With r2SCAN, we obtain for an ordered substitutional alloy with Mg occupying 1/16 of the Si sites in Si (space group Fd3̄m) (neutral Si₁₅Mg supercell, space group F4̄3m, uniaxial tension along [111], all other stress components relaxed) a lateral strain normal to both the tensile axis and [11̄0] at 1% elongation of -0.3 %, a lateral strain normal to both the tensile axis and [11̄0] at 2.5% elongation of -0.8 %, a lateral strain normal to both the tensile axis and [11̄0] at 5% elongation of -1.5 %, a lateral strain normal to both the tensile axis and [11̄0] at 7.5% elongation of -2.0 %, a lateral strain normal to both the tensile axis and [11̄0] at 10% elongation of -2.4 % and a lateral strain normal to both the tensile axis and [11̄0] at 12.5% elongation of -2.7 %.
Calculations on BN (space group F4̄3m) (stretched along [100], otherwise unconstrained) with r2SCAN yield a lateral strain normal to both the tensile axis and [010] at 15% elongation of -1.3 %, a lateral strain normal to both the tensile axis and [010] at 17.5% elongation of -1.3 %, a lateral strain normal to both the tensile axis and [010] at 20% elongation of -1.3 %, a lateral strain normal to both the tensile axis and [010] at 22.5% elongation of -1.1 % and a lateral strain normal to both the tensile axis and [010] at 25% elongation of -0.9 %.